Computed values

1. cubic yttria (space group Ia3̄, cubic), La dopant on an Y site, on the 8a site with 6 O neighbours at a mean 2.28 Å: G0W0 from r2SCAN + r2SCAN relaxation energies (remark: less sure for a partly filled d or f shell; the carriers may be the host's own; a charge may not be stable; the host's gap may be too narrow; not converged with the cell's size; not checked against measurements) transition level above valence band (0/-1) 5.77 eV
2. amorphous phase of In-Ga-Zn-O with 3:2:1 cation stoichiometry, O atom (of a hydroxyl; neighbours Ga at 2.05 Å (which has 6 O), In at 2.26 Å (5 O), In at 2.54 Å (5 O); H at 0.984 Å; 0.98 Å from the defect) at interstitial H (charge +1; as a hydroxyl; nearest metals Ga at 2.4 Å, In at 2.6 Å, Zn at 2.6 Å, Ga at 2.8 Å and In at 3.1 Å): r2SCAN meta-GGA (remark: such values missed their lab check; a learned potential made the glass) quadrupole coupling C_Q of ¹⁷O -5.21 MHz, field-gradient asymmetry η 0.58